Simulation summary

Crystal & Space group & Case & measured & Functional & Remark & Result \\
\hline
B2 CoGa & Pm-3m & +1% biaxial strain in the (111) plane & - & GW (G₀W₀@PBEsol) & - & density of states within about 0.2 eV of the Fermi energy 0.709 states/eV per atom; average band velocity magnitude at E$_F$ 2.236 10⁵ m/s \\
rock-salt MgSe & Fm-3m & -1.2% uniaxial strain along [001] & unstrained MgSe (zinc blende, F-43m): band gap = 4.05 eV (300 K) & DD-r2SCANH & - & calculated lowest direct band-gap energy E$_{dir}$ 4.262 eV \\
rhombohedral Sr$_3$SeO$_6$ & R-3 & - & - & DFT-PBEsol & - & electron effective mass m* 0.54 m_e \\
monoclinic CaHfGeO$_5$ & C2/c & under biaxial strain of +1% in the (001) plane & - & DFT-PBEsol & - & calculated band gap 3.64 eV \\
ZnIn2SnN4 & I-4 & +6.75% shear strain between [100] and [001] & - & DFT-HSE06 & - & calculated lowest direct band-gap energy E$_{dir}$ 0.667 eV; ΔE vs. the undeformed cell 20.63 meV atom⁻¹; tangential stress 6.958 GPa \\
monoclinic NaO$_3$ & P2$_1$ & - & - & r2SCAN+rVV10 & - & density of states within about 0.2 eV of the Fermi energy 1.119 states/eV per atom \\
hexagonal Mg$_3$HgO$_4$ & P-6m2 & - & - & DFT-PBEsol & - & enthalpy of formation -1.97 eV/atom \\
monoclinic Ag$_2$AuTeSe$_3$Br & Cm & - & - & PET-OMat-S (machine-learned potential) & - & max. Γ phonon freq. (computed cell) 205.3 cm⁻¹; E$_{mix}$ (ref. Ag$_3$TeSe$_3$Br and Au$_3$TeSe$_3$Br, both R3m) 1.116 meV atom⁻¹ \\
TaVGa & Imma & +0.5% biaxial strain in the (100) plane & - & DFT-HSE06 & - & density of states within about 0.2 eV of the Fermi energy 0.489 states/eV per atom; ΔE vs. the undeformed cell 0.953 meV atom⁻¹; average in-plane normal stress (+ tensile, − compressive) 1.916 GPa \\
Sb2Se2Te & R-3m & -3% uniaxial strain along [11-20], other dimensions held & - & PET-OMat-S+D3(BJ) (machine-learned potential) & without LO-TO splitting & maximum zone-center phonon frequency (no LO-TO splitting) 182 cm⁻¹ \\
tetragonal WMoN & P4/nmm & - & - & DFT-PBEsol & - & cell volume per atom 11.8 Å³/atom \\
rhombohedral Zn$_3$Sn & R-3m & - & - & DFT-PBEsol & - & stiffness matrix element C13 51.21 GPa; stiffness matrix element C33 122.4 GPa; stiffness matrix element C44 22.18 GPa; ħω_p (directional average) 9.327 eV; ω$_p$ (basal plane) 10.20 eV; Drude plasma energy ħω_p along the c axis 7.282 eV \\